Computed values

WC-type RuB by HSE -> density of states within about 0.4 eV of the Fermi level 0.210 states/eV per atom
tetragonal Al1 Cu1 Pt2 (P4/mmm, tetragonal), rhodium on the copper site (Rh_Cu), substitution level 1/8 by HSE -> density of states within about 0.4 eV of the Fermi level 0.241 states/eV per atom
hexagonal Al1 Ce1 Cu1 (P-62m, hexagonal) by GGA-PBEsol -> density of states within about 0.4 eV of the Fermi level 2.909 states/eV per atom, spin polarisation near the Fermi level 34.19 %, largest spin moment on one atom 0.419 μB
monoclinic As2 W1 (C2/m, monoclinic), tin on the tungsten site (Sn_W), x_Sn = 16.7% by MS-PBEl -> density of states within about 0.4 eV of the Fermi level 0.460 states/eV per atom
monoclinic B8 Co3 Fe5 (Pm, monoclinic) by HSE -> density of states within about 0.4 eV of the Fermi level 0.247 states/eV per atom, spin polarisation near the Fermi level -21.46 %, largest spin moment on one atom 2.639 μB
Sr6AgCu (P-31c), Pd substituting for Ag, 1 in 4 by GGA-PBEsol -> density of states within about 0.4 eV of the Fermi level 0.904 states/eV per atom
La3Pd (Cmcm), (110) surface, 11.0 Å film by r2SCAN+SOC -> density of states within about 0.4 eV of the Fermi level 1.236 states/eV per atom
rhombohedral Bi4 S2 Se1 (R-3m, rhombohedral), neutral sulfur-on-selenium antisite defect (S_Se), 28 atoms per supercell by PBEsol+D3(BJ) -> density of states within about 0.4 eV of the Fermi level 0.201 states/eV per atom
monoclinic Ag1 Al6 Cu2 Ni1 (Cm, monoclinic) by r2SCAN+rVV10 -> density of states within about 0.4 eV of the Fermi level 0.229 states/eV per atom
Ti6O7 (C2/m) by AM05+U -> density of states within about 0.4 eV of the Fermi level 0.360 states/eV per atom
cubic Al1 Cu4 Sc1 (F-43m, cubic), neutral copper-on-scandium antisite defect (Cu_Sc), 24 atoms per supercell by HSE -> density of states within about 0.4 eV of the Fermi level 0.303 states/eV per atom
trigonal In1 La1 Ni1 (P31m, trigonal), zinc on the indium site (Zn_In), substitution level 1/9 by GGA-PBEsol -> density of states within about 0.4 eV of the Fermi level 0.717 states/eV per atom
cubic Ni5 Ta1 (F-43m, cubic) by TM -> density of states within about 0.4 eV of the Fermi level 0.891 states/eV per atom
TiMnCo2 (P4/mmm) by GGA-PBEsol -> density of states within about 0.4 eV of the Fermi level 0.608 states/eV per atom, spin polarisation near the Fermi level -1.51 %, largest spin moment on one atom 2.960 μB
cubic Al2 N1 Sc6 (Fm-3m, cubic) by r2SCAN+rVV10 -> density of states within about 0.4 eV of the Fermi level 0.821 states/eV per atom
La2Ir (P-3m1), neutral La interstitial, 27-atom cell by HSE -> density of states within about 0.4 eV of the Fermi level 0.736 states/eV per atom
Hf2Ti2CN3 (P4/mmm) by DFT-LDA -> density of states within about 0.4 eV of the Fermi level 0.366 states/eV per atom
cubic Co1 Cr4 Cu1 S8 (F-43m, cubic) by mTASK -> density of states within about 0.4 eV of the Fermi level 0.242 states/eV per atom, spin polarisation near the Fermi level 84.05 %, largest spin moment on one atom 3.382 μB
triclinic Ag3 Ba3 Mg1 (P-1, triclinic), neutral missing magnesium atom (v_Mg), 28 atoms per supercell by GGA-PBEsol -> density of states within about 0.4 eV of the Fermi level 0.694 states/eV per atom
monoclinic Ba1 Mn1 S4 Y1 (P2_1/m, monoclinic) by GGA-PBEsol -> density of states within about 0.4 eV of the Fermi level 0.272 states/eV per atom, spin polarisation near the Fermi level 93.26 %, largest spin moment on one atom 3.135 μB
orthorhombic Ag5 Pd3 (Cmmm, orthorhombic) by HSE12s -> density of states within about 0.4 eV of the Fermi level 0.225 states/eV per atom
rhombohedral Ca2 Ga1 Mg3 (R-3m, rhombohedral), tin on the gallium site (Sn_Ga), substitution level 1/4 by GGA-PBEsol -> density of states within about 0.4 eV of the Fermi level 0.617 states/eV per atom
monoclinic Pt3Si, iridium on the platinum site (Ir_Pt) (site 2 of 3), substitution level 1/24 by r2SCAN+SOC -> density of states within about 0.4 eV of the Fermi level 0.357 states/eV per atom
rhombohedral Cu3 Ga1 Sc2 (R-3m, rhombohedral) by GGA-PBEsol -> density of states within about 0.4 eV of the Fermi level 0.832 states/eV per atom
Hf1 S2 Se2 V1, chromium on the vanadium site (Cr_V) in a sheet, substitution level 1/6 by r²SCAN -> density of states within about 0.4 eV of the Fermi level 0.344 states/eV per atom, spin polarisation near the Fermi level 76.19 %, net spin moment of the cell 7.415 μB, largest spin moment on one atom 2.807 μB
Ti5P3 (P63/mcm), neutral Ti vacancy (5-fold site), 32-atom cell by r²SCAN -> density of states within about 0.4 eV of the Fermi level 0.697 states/eV per atom
Ta2NbMoB4 (Amm2), neutral B vacancy (site 1 of 3), 24-atom cell by PBEsol+SOC -> density of states within about 0.4 eV of the Fermi level 0.274 states/eV per atom
rhombohedral N8 Y5 Zr3 (R-3m, rhombohedral), bismuth on the zirconium site (Bi_Zr), substitution level 1/6 by DFT-LDA -> density of states within about 0.4 eV of the Fermi level 0.184 states/eV per atom
monoclinic ordered Sr0.5Ca0.5N2 (C2, monoclinic) by optB86b-vdW -> density of states within about 0.4 eV of the Fermi level 0.466 states/eV per atom
cubic Hf1 Mo1 Rh1 Zr1 (F-43m, cubic), neutral rhodium-on-zirconium antisite defect (Rh_Zr), 32 atoms per supercell by r²SCAN -> density of states within about 0.4 eV of the Fermi level 0.674 states/eV per atom
hexagonal ordered Ta0.5Nb0.5Mo2P3 (P-6m2, hexagonal), neutral molybdenum-on-tantalum antisite defect (Mo_Ta), 48 atoms per supercell by GGA-PBEsol -> density of states within about 0.4 eV of the Fermi level 0.421 states/eV per atom
monoclinic ordered Pt2AgSe3.5S0.5 (C2, monoclinic), short dopant–dopant distance by TM -> density of states within about 0.4 eV of the Fermi level 0.476 states/eV per atom